## Sc<sub>3</sub>FeIn in Pm-3m, cubic, in the La<sub>3</sub>FeIn lattice
PBEsol+SOC results
net magnetic moment: 0.00 μB per atom

## Cs<sub>2</sub>CrClBr<sub>5</sub> in I4mm, tetragonal, under biaxial strain of +1.2% in the (001) plane
SOGGA results
net magnetic moment: 0.23 μB per atom

## Mn<sub>4</sub>Pd<sub>3</sub>Ni in I4/mmm, tetragonal, in the Mn<sub>4</sub>Co<sub>3</sub>Ni lattice
rVV10 results
net magnetic moment: 2.06 μB per atom

## Fe<sub>6</sub>AlGe<sub>2</sub> in P-62m, hexagonal
LDA results
net magnetic moment: 1.40 μB per atom

## Heusler MnCo<sub>2</sub>Si in Fm-3m, cubic, under biaxial strain of -0.8% in the (001) plane
SCAN results
net magnetic moment: 1.25 μB per atom
measured: unstrained MnCo2Si (Fm-3m): saturation moment per atom = 1.27 μB

## Nb<sub>4</sub>Mn<sub>3</sub>Fe in Pmmm, orthorhombic
TM results
net magnetic moment: 0.10 μB per atom

## C<sub>12</sub>H<sub>14</sub>MnN<sub>4</sub>O<sub>14</sub> in P-1, triclinic
r²SCAN+rVV10+SOC results
net magnetic moment: 0.11 μB per atom

## Ta2Ir5Fe in Amm2
MS1 results
net magnetic moment: 0.10 μB per atom

## TiV<sub>3</sub>O<sub>8</sub> in Pm, monoclinic
HSEsol results
net magnetic moment: 0.25 μB per atom

## cupric chromate in Cmcm, orthorhombic
PBEsol results
net magnetic moment: 0.17 μB per atom

## Mn<sub>2</sub>NiMoO<sub>6</sub> in R3, rhombohedral, at p = 2 GPa
SOGGA11 results
net magnetic moment: 0.79 μB per atom

## Zr<sub>4</sub>CrFe<sub>3</sub> in P4/mmm, tetragonal
PBEsol results
net magnetic moment: 0.15 μB per atom